Simulation summary

| Compound | Symmetry | Case | measured | Theory | Remark | Result |
|---|---|---|---|---|---|---|
| vanadium chromium chloride (VCrCl6) | - | two-dimensional structure, in-plane ε_xx = ε_yy = +1.5% | - | GGA-PBEsol | - | largest on-site spin moment 2.871 μ_B; strain energy 1.871 meV per atom; mean in-plane 2D stress (positive = tensile) 0.621 N/m |
| BiCoO2S | Pmm2 | - | - | rev-vdW-DF2 | - | largest on-site spin moment 1.796 μ_B |
| yttrium manganese oxide (Y2Mn2O7) | No. 227 | - | - | PBE+U | - | largest on-site spin moment 3.144 μ_B |
| lutetium nickel aluminum oxide (Lu2NiAlO6) | No. 123 | at p = 4.5 GPa | - | GGA-PBE | doubtful | largest on-site spin moment 0.322 μ_B |
| GdAgSiO4 | No. 62 | - | - | PBE+U | - | largest on-site spin moment 6.840 μ_B |
| La5Fe4AuAl15 intermetallic | No. 107 | - | - | GGA-PBE | - | largest on-site spin moment 1.940 μ_B |
| GdOF | No. 166 | - | - | GGA-PBE | - | largest on-site spin moment 6.902 μ_B |
| gadolinium thallium indium selenide (GdTlIn8Se6) | No. 87 | - | - | PBE+U | - | largest on-site spin moment 6.870 μ_B |
| K2LiFeF6 | P-3m1 | - | - | HSEsol | - | largest on-site spin moment 4.306 μ_B |
| sodium chromium cobalt oxide (NaCr4Co3O12) | No. 204 | - | - | PBE+U | - | largest on-site spin moment 2.770 μ_B |
| cadmium vanadium oxide (CdVO3) | No. 99 | - | - | HSE06 | - | largest on-site spin moment 0.691 μ_B |
| SbFeAl2O6 | R3 | - | - | PBE+U | - | largest on-site spin moment 4.260 μ_B |
| bismuth iron oxide (BiFeO3) | No. 99 | +3% (001) biaxial strain | unstrained BiFeO3 (R3c): ordered moment 3.8 μB (for Fe, approximate) | rev-vdW-DF2 | - | largest on-site spin moment 3.677 μ_B; strain energy 13.11 meV per atom; average in-plane stress (tensile positive) 5.130 GPa |
| melilite-type K2CoV2O7 | - | - | - | r²SCAN | - | largest on-site spin moment 2.640 μ_B |
| lanthanum chromium titanium oxide (La3Cr5TiO14) | No. 150 | - | - | PBE+U | - | largest on-site spin moment 2.920 μ_B |
| copper gallium vanadium selenide (Cu2GaVSe4) | No. 82 | in the Cu2GaAlSe4 lattice | - | HSEsol | - | largest on-site spin moment 1.808 μ_B |
| barium iron titanium oxide (BaFe2TiO6) | No. 146 | - | - | TPSS | - | largest on-site spin moment 3.723 μ_B |
| magnesium manganese fluoride (MgMnF4) | No. 65 | - | - | GGA-PBE | - | largest on-site spin moment 4.471 μ_B |
| Ca2CrSbO5 | No. 46 | - | - | PBE+U | - | largest on-site spin moment 2.860 μ_B |
| lanthanum bismuth iron oxide (LaBiFe2O6) | No. 146 | spins antiparallel between neighbouring (0001) planes | - | GGA-PBEsol | - | largest on-site spin moment 3.399 μ_B; E − E_FM (reference started ferromagnetic) -12.81 meV per Fe atom |
| sodium manganese fluoride (NaMn2F7) | No. 65 | - | - | PBE+U | - | largest on-site spin moment 3.850 μ_B |
| cubic perovskite KMnF3 | - | (001) biaxial strain, ε_∥ = +2%, ε_⊥ = 0 | unstrained KMnF3 (perovskite, Pm-3m): ordered moment 5 μB (for Mn) | GGA-PBEsol | - | largest on-site spin moment 4.382 μ_B; strain energy 4.644 meV per atom; average in-plane stress (tensile positive) 2.949 GPa |
| vanadium tin sulfide (VSnS4) | No. 156 | - | - | LDA (VWN) | - | largest on-site spin moment 0.984 μ_B |
| magnesium cobalt chromium oxide (Mg3CoCr8O16) | No. 8 | - | - | r²SCAN | - | largest on-site spin moment 2.880 μ_B |